crystal  space group  functional  remark  formation energy per atom [eV atom⁻¹]
PbPtS3Se  C2/m  PET-OMAD-S (machine-learned potential)  -  -0.23
Mg<sub>2</sub>Sb<sub>2</sub>O<sub>7</sub>  #12  GGA-PBEsol  -  -1.83
Cs3LuBrCl5  P1  HSE06 hybrid DFT  -  -2.27
RhSr<sub>2</sub>  #225  HSE06 hybrid DFT  doubtful: it includes the strain energy of another functional's geometry  -0.15
Ga<sub>2</sub>YGe<sub>2</sub>  #164  MS2  doubtful: it includes the strain energy of another functional's geometry  -0.40
Zn<sub>2</sub>Au<sub>2</sub>SrMg  #164  revTPSS  -  -0.46
NbHf<sub>3</sub>S<sub>8</sub>  #164  DFT-LDA  -  -1.55
Ca3YLu2Rh6  Cmmm  r²SCAN+rVV10  -  -0.67
CoGe<sub>2</sub>  #12  mBEEF  doubtful: it includes the strain energy of another functional's geometry  -0.11
NbMn  Pm-3m  PET-OMat-S (machine-learned potential)  -  -0.14
NaCl2  C2/m  BEEF-vdW  -  -1.34
Be2SnZn2Te5  Imm2  GGA-PBEsol  -  -0.25
Al<sub>2</sub>GaBN<sub>4</sub>  #82  GGA-PBEsol  -  -1.07
Mg3Hf2TiIr3Ga3  Imm2  r2SCAN meta-GGA  -  -0.62
AlZr<sub>2</sub>  #140  LAK  doubtful: it includes the strain energy of another functional's geometry  -0.38
GaAu<sub>2</sub>MgBa  #119  GGA-PBEsol  -  -0.60
LaB<sub>2</sub>C<sub>2</sub>  #140  HSE06 hybrid DFT  -  -0.51
Bi<sub>3</sub>Mg<sub>4</sub>K  #166  r²SCAN+D3(BJ)  -  -0.44
Si<sub>3</sub>As<sub>4</sub>  #215  TPSS  -  -0.01
In3Ga2AlN6  Pmm2  GGA-PBEsol  -  -0.38
Al<sub>3</sub>InBa<sub>2</sub>  #8  PET-OMat-S (machine-learned potential)  -  -0.29
Al<sub>2</sub>GaIn<sub>3</sub>As<sub>6</sub>  #156  PET-MAD-S 1.6+D3(BJ) (machine-learned potential)  -  -0.42
SrSnF6  R-3m  RPA@r²SCAN  -  -3.23
PdTl2F6  Fm-3m  HSE06 hybrid DFT  -  -1.68